Computed values

Compound, System, Functional, Remark, E_seg vs. substitutional solute in bulk Ru (E_seg < 0: segregation favored) [eV]
Ni impurity at the (10-13) symmetric tilt boundary with [1-210] tilt axis in hexagonal close-packed Ru, "solute on the Ru site 2.3 Å away from the interface plane, boundary area of 0.67 nm² per solute atom", r2SCAN, this method missed its lab check, -0.08